We ran r2SCAN+rVV10//rev-vdW-DF2 on atomic Al adsorbed on Al/Co-terminated CoAl(110) precovered with 6.6 O per nm² (0.91 nm² cell) (remark: the same calculation in rev-vdW-DF2 missed its lab check on clean surfaces; the energy of spin polarization is rev-vdW-DF2's; the slab's lower magnetic state isn't used) and found that its formation energy relative to Al(s) is -0.80 eV and its change in E$_{ads}$ with respect to the pristine surface (positive = less strongly bound) is -0.26 eV. We ran rev-vdW-DF2 on RhCl(CO)$_{2}$* → RhCl(CO)* + CO* on CH$_{3}$-precovered (5.9 nm⁻²) Al/Rh-terminated RhAl(110) (surface cell area 1.01 nm²) and found that its Rh–C distance in the transition state, breaking bond is 2.84 Å, its magnitude of the imaginary vibrational wavenumber at the saddle point, slab kept rigid is 24 1/cm, its Bader charge on the adsorbate in the transition state (net) is -1.23 e and its ΔE$_{ZPE}$‡ for the forward reaction is -0.01 eV. When H$_{2}$(ads) on (Al,Ir)-terminated IrAl(110) with Cl preadsorbed at 7.8 nm⁻² (surface cell area 1.02 nm²) is calculated with rev-vdW-DF2 (remark: this method missed its lab check on clean surfaces), the adsorption energy E$_{ads}$ (negative = bound) is -0.05 eV. We ran r2SCAN+rVV10 on a neutral Sb atom on As's site in clean β2(2×4)-reconstructed InAs(001) (2.96 nm² surface cell) (remark: this method missed its lab check) and found that its energy of segregation from the seventh to the first (top) atomic layer, negative when favourable is -0.39 eV, its segregation energy from the seventh atomic layer to the third atomic layer (a fourfold site) (negative if favourable) is -0.29 eV, its segregation energy from the seventh atomic layer to the third atomic layer (a threefold site next to one anion) (negative if favourable) is -0.44 eV and its segregation energy from layer 7 to layer 5, negative if favored is -0.13 eV.